AlN in P63mc, cleavage through a sheet of C on Al sites in the (10-10) plane, wurtzite structure, 1.62 C per nm² or 1 per 4 primitive cells of the plane, neutral cell, cut between atomic planes 1.79 Å apart, with Al and N outermost on both sides
functional: HSE06 on r²SCAN geometries
remark: not checked against measurements; may depend on the slab's thickness
change in the relaxed work of separation per C atom (its segregation energy from the crystal to the new surface, negative if it embrittles): -3.75 eV
relative change in the relaxed work of separation (from the pure crystal's): -20.8 %
relaxed work of separation (both faces together): 3.70 J/m²